DFT results

When Sc2MnRh3(010) [Cmmm, #65] (d_slab = 19.7 Å) is calculated with optB88-vdW, the electron work function is 3.71 eV. When HfZrTa4Mo2C6 [Pm] is calculated with r2SCAN+SOC (remark: doubtful: it includes the strain energy of another functional's geometry), the ΔH_mix relative to HfTa2MoC3 (R3m) and ZrTa2MoC3 (R3m) is 0.726 meV atom⁻¹. We ran MACE-MPA-0 (machine-learned potential) on ordered Hf5Mo0.5W0.5Cu2 [Cmmm, #65] (remark: doubtful: it relaxed to a cell whose proportions differ from the given one's by over 8%) and found that its bulk modulus B0 is 96 GPa. We ran r²SCAN on a Se-for-Te substitution (Se_Te) (site 2 of 3) in ordered ZnS0.5Te0.5 [Cm, #8] (on 1 of 9 sublattice sites) and found that its substitution energy E_sub is -0.79 eV. When an In-for-Ge substitution (In_Ge) in Fe3Sn2Ge [P6/mmm, #191] (on 1 of 6 sublattice sites) is calculated with revTPSS (remark: not the ground state; doubtful: it includes the strain energy of another functional's geometry), the substitution energy E_sub is 0.25 eV. We ran PET-MAD-S 1.6 (machine-learned potential) on ordered ZrRhSb0.75As0.25 [P-43m, #215] and found that its polycrystalline shear wave velocity is 2.710 km/s and its elastic Debye temperature θD is 330.6 K. We ran HISS on La2FeAlO6 [I4/m, #87] (remark: not the ground state) and found that its calculated electronic band gap is 4.59 eV. When As substituting for Si in MoNi2Si2 [P4/mbm] (1 in 12) is calculated with PBEsol+DMFT, the maximum dynamically screened moment of a d shell in the paramagnetic state is 0.080 μ_B and the max. instantaneous d moment is 1.741 μ_B.